First-principles data

| formula | space group | theory | remark | ΔH_mix relative to La2CuZnSi2 (P-6m2) and La2CuLiSi2 (P-6m2) [meV per atom] |
|---|---|---|---|---|
| La4Cu2LiZnSi4 | Imm2 | SevenNet-l3i5 (machine-learned potential) | doubtful: the cell and its end members may not have kept one structure | -11.60 |